First-principles data

At the HSE level, Na2Li3AuSb2 (P6_3/mmc) shows a computed least direct gap of 1.07 eV.
At the HSE level, NH4B5O8·4H2O (I-4) shows a computed least direct gap of 7.28 eV.
At the HSE level, RbKP2O6 (C2) shows a computed least direct gap of 7.19 eV.
At the HSE level, Rb2CuScF6 (Fm-3m) shows a computed least direct gap of 3.98 eV.
At the HSE level, rubidium magnesium triiodide (RbMgI3) (Pnma) shows a computed least direct gap of 4.25 eV.
At the HSE level, RbNaO2 (Pmmn) shows a computed least direct gap of 4.35 eV.
According to HSE, Na3Cd2Cl7 (R-3m) has a computed least direct gap of 4.35 eV.
At the r2SCAN+rVV10 level, BaInAlSe4 (Ama2) shows a computed least direct gap of 2.86 eV.
According to GGA-PBE, NaZnP (P4/nmm) has a computed least direct gap of 0.89 eV.
According to HSE, Rb2LiTlF6 (Fm-3m) has a computed least direct gap of 5.55 eV, a density of 5.23 g/cm³ and an energy above competing phases of 8 meV/atom.
According to HSE, Rb2NaLiTe2 (Pccm) has a computed least direct gap of 3.02 eV.
At the HSE level, KNa2VO4 (Pmn2_1) shows a computed least direct gap of 5.78 eV.
At the HSE level, HoMgHO2 (R3m) (remark: 4f levels left out) shows a computed least direct gap of 5.41 eV.
At the HSE level, Ta3O7F (Cmm2) shows a computed least direct gap of 4.63 eV.
According to r2SCAN+U, Lu2MnCrO7 (P4_1) has a computed least direct gap of 0.82 eV.
At the HSE level, Ir3TeIBr6 (R3m) shows a computed least direct gap of 2.09 eV.
According to rev-vdW-DF2, AcCl2F (P6_3/mmc) has a computed least direct gap of 4.63 eV.
At the HSE level, KScS2 (R-3m) shows a computed least direct gap of 3.71 eV.
At the r2SCAN+U level, Li2CrCl2F2 (Fdd2) shows a computed least direct gap of 2.91 eV.
At the r²SCAN level, caesium hexabromoniobate(V) (CsNbBr6) (F-43m) shows a computed least direct gap of 1.74 eV.
At the HSE level, TlCl3 (C2/m) shows a computed least direct gap of 3.40 eV.
At the r2SCANh level, LiSrN (P4_2/mmc) shows a computed least direct gap of 1.79 eV, a density of 3.36 g/cm³ and an energy above competing phases of -13 meV/atom.
According to GGA-PBE, LuZrCl7 (C2/m) has a computed least direct gap of 3.71 eV.
According to HSE, LaAcH2Cl4 (Pm) has a computed least direct gap of 5.82 eV and a density of 3.94 g/cm³.